DFT results

* Si, N_Si-Au_Si complex, charge -1, spin 1/2, about Cs symmetry, nucleus: Si with 4 Si at 2.36 Å, 5.87 Å from the atom with the most spin, mean of 2 alike: DD-PBE0 on HSE06 geometries (remark: the isotropic part lacks core polarization) isotropic ²⁹Si hyperfine coupling a -10.4 MHz, axial ²⁹Si hyperfine coupling b (A∥ = a + 2b) -1.94 MHz
* alpha-quartz SiO2, C_O defect, charge 0, spin 1, about C1 symmetry, nucleus: Si with 3 O at 1.61 to 1.62 Å and 1 C at 1.79 Å, 1.79 Å from the atom with the most spin, the higher in isotropic coupling's size of 2 such: HSE06 (remark: the isotropic part lacks core polarization) isotropic ²⁹Si hyperfine coupling a 31.0 MHz, axial ²⁹Si hyperfine coupling b (A∥ = a + 2b) 1.82 MHz
* 4H-SiC [P6_3mc], Va_Si-Ti_Si complex, 4H polytype, charge -2, spin 1, on the hexagonal site of Si and the quasi-cubic site of Si, about Cs symmetry, nucleus: Si with 4 C at 1.84 to 1.91 Å, 3.65 Å from the atom with the most spin: HSE06 (remark: the isotropic part lacks core polarization) isotropic ²⁹Si hyperfine coupling a 12.2 MHz, axial ²⁹Si hyperfine coupling b (A∥ = a + 2b) 0.11 MHz
* beta-Si3N4, Fe_Si defect, charge 0, spin 2, about Cs symmetry, nucleus: Si with 4 N at 1.71 to 1.74 Å, 3.08 Å from the atom with the most spin, mean of 6 alike: PBEsol on HSE06 geometries (remark: the ground state is unsure; the isotropic part lacks core polarization) isotropic ²⁹Si hyperfine coupling a -4.69 MHz, axial ²⁹Si hyperfine coupling b (A∥ = a + 2b) -0.69 MHz